Calculated properties

| Crystal | Symmetry | Theory | G [GPa] | Elastic modulus (E) [GPa] |
|---|---|---|---|---|
| orthorhombic hafnium aluminum silicide (Hf$_2$AlSi) | Amm2, no. 38 | DFT (r2SCAN) | 80 | 202 |
| layered Li$_2$MnO$_3$ | - | r²SCAN+rVV10 | 95 | 229 |
| hexagonal Co$_5$Ga intermetallic | P$\bar{6}$2m, no. 189 | DFT (r2SCAN) | 89 | 233 |
| tetragonal barium gadolinium oxide (Ba$_3$Gd$_2$O$_7$) | I4/mmm, no. 139 | DFT (r2SCAN) | 49 | 126 |